Within transition-state theory on RPBE with r2SCAN+rVV10's prefactor, a single Co atom adsorbed on the Cu(100) surface at a biaxial tensile strain of 1.5% (remark: not checked against measurements) is found to have a single-path hopping rate in the most favorable direction at 25 °C of 220 s⁻¹, a single-path hopping rate in the most favorable direction at 100 °C of 25000 s⁻¹, a single-path hopping rate in the most favorable direction at 250 °C of 5.6e+06 s⁻¹ and a single-path hopping rate in the most favorable direction at 400 °C of 1.1e+08 s⁻¹.
Within transition-state theory on r2SCAN+rVV10, one Ru adatom on Ru(0001) with substitutional Au at x = 0.25 in the first atomic layer (remark: not checked against measurements; the slab's magnetism may be an artefact; the added element's arrangement is assumed) is found to have a single-path hopping rate in the most favorable direction at 25 °C of 1.8e-11 s⁻¹, a single-path hopping rate in the most favorable direction at 100 °C of 9.5e-07 s⁻¹, a single-path hopping rate in the most favorable direction at 250 °C of 0.23 s⁻¹ and a single-path hopping rate in the most favorable direction at 400 °C of 220 s⁻¹.